With DFT (r2SCAN), we obtain for tetragonal Pd-Pb compound Pd8Pb (I4/mmm) an incompressibility of 168 GPa.
Calculations on Ti3SiO8 (P21/c) with hybrid DFT (HSE06) yield a calculated bandgap of 3.3 eV.